A defect pair of Ga-site Mg and an interstitial H atom in zinc-blende gallium monoarsenide in F-43m (charge -1, spin 1/2, about Cs symmetry, nucleus: Mg with 1 H at 2.08 Å and 4 As at 2.53 to 2.58 Å, part of the defect, 2.08 Å from the atom with the most spin) was studied in PBEsol on HSE06 geometries (remark: this charge is never the stable one; not fully relaxed), where its magnesium-25 quadrupole coupling constant eQV_zz/h equals 4.35 MHz and its Voronoi spin population of the atom equals 0.021 electrons.

A defect pair of O-site F and Hf-site Ti in HfZrO4 (hafnium zirconate) in Pc (polar orthorhombic phase, Hf and Zr in alternate (001) planes, charge +2, spin 1/2, on the O site with 1 Hf and 2 Zr at a mean 2.11 Å, about C1 symmetry, nucleus: O with 1 Ti at 1.88 Å, 1 Zr at 2.28 Å and 1 Hf at 2.53 Å, 2.22 Å from the atom with the most spin) was studied in r2SCAN on HSE06 geometries, where its ¹⁷O C_Q equals -5.35 MHz and its Voronoi spin population of the atom equals 0.395 electrons.

Within RPBE, an As_2O≡Ga• centre near the interface of Al2O3 on cation-terminated In0.5Ga0.5As(001) (0.5 Å into the In0.5Ga0.5As from interface 2, the lower cation-terminated (001) face of In0.5Ga0.5As against Al2O3, total charge 0, reaction: Ga• + H2S → Ga-SH + H) (remark: one path at one site in one model; the released atom ends up bonded, not free; not checked against measurements) is found to have an initial-state energy relative to the isolated neutral dangling bond and gas-phase H2S of 0.79 eV and a transition-state energy, E_TS, with the bare neutral dangling bond and H2S in the gas phase as the energy zero of 1.75 eV.

Within r²SCAN, an unsupported (101) film with a thickness of 1.12 nm, made of CuAl2 (copper dialuminide) in I4/mcm (18 atomic layers, both faces Al-terminated and cut 0.34 Å above the next Cu layer, with 4.3 H atoms/nm² adsorbed in an ordered layer on the top face) (remark: not checked against measurements; for the clean film: partly reconstructed from the ideal cut) is found to have a [E(slab + n H) − E(slab) − (n/2) E(H2)]/n without ZPE of -0.38 eV.